Simulation summary

Within MS-PBEl, a tungsten-for-cadmium substitution (WCd) in CdAs$_{2}$ (cadmium diarsenide) (I4$_{1}$22) (1 out of 8) (remark: doubtful: the moment doesn't fit the electron count, so bands are partly filled on this k-mesh) is found to have a total spin magnetic moment of the cell of 1.851 Bohr magnetons and a largest local spin magnetic moment μ$_{spin}$ of 1.184 Bohr magnetons.
A nickel-for-cobalt substitution (NiCo) (site 2 of 3) in RhCo$_{6}$ (I4/mmm) (1 out of 30) was studied in GGA-PBEsol, where its density of states within about 0.4 eV of the Fermi energy equals 1.255 states/eV per atom, its spin polarization near the Fermi level equals -42.69 %, its total spin magnetic moment of the cell equals 50.67 Bohr magnetons and its largest local spin magnetic moment μ$_{spin}$ equals 1.706 Bohr magnetons.
Neutral interstitial sulfur (S$_{\mathrm{i}}$) in Cd$_{8}$S$_{4}$SeTe$_{3}$ (P1) (32-atom host supercell) was studied in mBEEF, where its calculated largest spacing between adjacent energy levels near the Fermi level equals 0.966 eV and its calculated HOMO-LUMO gap equals 0.966 eV.
Within GGA-PBEsol, NbNi (P4/mmm) is found to have a density of states within about 0.2 eV of the Fermi energy of 0.900 states/eV per atom and a Fermi velocity averaged over the Fermi surface of 4.505 10⁵ m/s.
Within r²SCAN, a neutral Al-on-In antisite (site 4 of 5) in In5AlAs6 (Pm) (24-atom cell, from the pure elements) is found to have a formation enthalpy of -0.40 eV.
A cadmium-for-silver substitution (CdAg) (next to 8 Ag and 4 Sn) in Ag$_{7}$In$_{2}$Ga$_{2}$Sn (Cmmm) (1 out of 14) was studied in GGA-PBEsol, where its density of states within about 0.4 eV of the Fermi energy equals 0.315 states/eV per atom.
Within GGA-PBEsol, a cobalt-for-magnesium substitution (CoMg) (site 1 of 2) in Mg$_{3}$Sc$_{4}$Se$_{8}$ (C2/m) (1 out of 6) is found to have a density of states within about 0.4 eV of the Fermi energy of 0.273 states/eV per atom.
A (010) film of Ag2SnSe3 (about 13 Å thick ({110} on the underlying cubic axes), with Te for the outermost Se) was studied in HSE06, where its ionization potential (IP) equals 4.96 eV.
The (010) surface plane of Ca$_{2}$Mg$_{3}$Au$_{2}$Ga (Cm) (4.4-Å-thick slab) was studied in GGA-PBEsol, where its surface formation energy equals 0.92 J/m².
Within GGA-PBEsol, a neutral Ca vacancy in Ca2Ag (I4/mcm) (24-atom cell, Ag-rich) is found to have a formation enthalpy of 1.08 eV.
Zr$_{3}$Ni (Cmcm) was studied in GGA-PBEsol, where its lowest zone-center optical phonon frequency (negative if imaginary) equals 77.82 cm^-1.
Within r²SCAN, the (010) surface plane of InAlBP$_{3}$ (Imm2) (3.7-Å-thick slab) is found to have a surface formation energy of 0.61 J/m².
Within HISS, the (100) surface plane of SrLa$_{2}$Sn$_{2}$ (P4/mbm) (13.5-Å-thick slab) is found to have a density of states within about 0.2 eV of the Fermi energy of 0.428 states/eV per atom.
The (110) surface plane of Ta$_{5}$Mn$_{4}$Fe (P4/mmm) (4.3-Å-thick slab) was studied in GGA-PBEsol, where its WF equals 4.54 eV.
Within r²SCAN, HfV$_{3}$ (Fm-3m) is found to have a bulk modulus B$_{0}$ of 159 GPa.
Within DD-RSH-CAM, a neutral argon interstitial defect (Ar$_{\mathrm{i}}$) in BaPtAs$_{2}$O$_{8}$ (C2/m) (36-atom host supercell) is found to have a calculated largest spacing between adjacent energy levels near the Fermi level of 5.464 eV and a calculated HOMO-LUMO gap of 5.464 eV.